Computed values

Q: What does transition-state theory on r2SCAN+rVV10 give for the reaction Si-Si + HBr → Si-Br + H-Si of one molecule with one Si-Si bond in amorphous SiOₓ with x = 1.75 (modelled as Si40O70) (at one 2.3 Å bond picked for a low product, with the attacked Si bonded to 3 O and 1 Si, and the leaving Si to 3 O and 1 Si at angles of 110°, 110° and 111° to the bond) (remark: not checked against measurements; the glass is a bond-switching model; other bonds change too; no tunnelling or back reaction)?
A: The log₁₀(k$_0$/s⁻¹) at 900 °C, with the zero-point term absorbed into the prefactor k$_0$ is 13.0.

Q: What does transition-state theory on r2SCAN+rVV10 give for the reaction Si-O + NH3 → Si-NH2 + H-O of one molecule with one Si-O bond in amorphous SiO_x (x = 1.5) in a supercell of composition Si$_{44}$O$_{66}$ (single site chosen for a low-energy product: bond length 1.63 Å, Si under attack with 4 O neighbors, departing O with 2 Si neighbors and a bond angle of 153°) (remark: not checked against measurements; the glass is a bond-switching model; no tunnelling or back reaction)?
A: The log₁₀(k$_0$/s⁻¹) at 25 °C, with the zero-point term absorbed into the prefactor k$_0$ is 12.9, the lg k at 400 °C (rate constant k in s⁻¹, reactant molecule already beside the bond) is 3.4, the log10 of the reaction rate per bond in s⁻¹ at 400 °C, in equilibrium with the gas at 1 bar is -1.6, the log₁₀(k$_0$/s⁻¹) at 400 °C, with the zero-point term absorbed into the prefactor k$_0$ is 12.4, the lg k at 900 °C (rate constant k in s⁻¹, reactant molecule already beside the bond) is 7.0 and the log10 of the reaction rate per bond in s⁻¹ at 900 °C, in equilibrium with the gas at 1 bar is 1.3.

Task: estimate the transition-state theory on r2SCAN+rVV10 result for the reaction Si-CH3 + H2S → Si-SH + CH4 of one molecule with one Si-CH3 bond in organosilicate glass (SiCOH) with CH3/Si = 1 (Si$_{22}$C$_{22}$O$_{33}$H$_{66}$ model) (a single 1.84 Å bond, picked for its low TS energy, between the attacked Si (bound to 3 O, 1 C) and the leaving C (bound to 3 H, 1 Si, angles to the bond 111°, 111°, 112°)) (remark: not checked against measurements; the glass is a bond-switching model; no tunnelling or back reaction).
Answer: log₁₀(k$_0$/s⁻¹) at 900 °C, with the zero-point term absorbed into the prefactor k$_0$ 11.5

Q: What does transition-state theory on r2SCAN+rVV10 give for the reaction Ge-S + NH3 → Ge-NH2 + H-S of one molecule with one Ge-S bond in amorphous GeS2 (at one 2.23 Å bond picked as typical, with the attacked Ge bonded to 4 S, and the leaving S to 2 Ge at an angle of 109° to the bond) (remark: not checked against measurements; a learned potential made the glass; a higher saddle may lie on the way; no tunnelling or back reaction)?
A: The log₁₀(k$_0$/s⁻¹) at 900 °C, with the zero-point term absorbed into the prefactor k$_0$ is 13.7.